| Crystal | Symmetry | Method | Remark | Result |
|---|---|---|---|---|
| ScInN₂ | P3m1, #156 | r2SCAN+D3(BJ)-ATM | doubtful: it includes the strain energy of another functional's geometry | heat of formation -1.05 eV atom⁻¹ |
| PuOsB₄ | Cmmm, #65 | AM05 | not the ground state | net magnetization 0.74 μB per atom |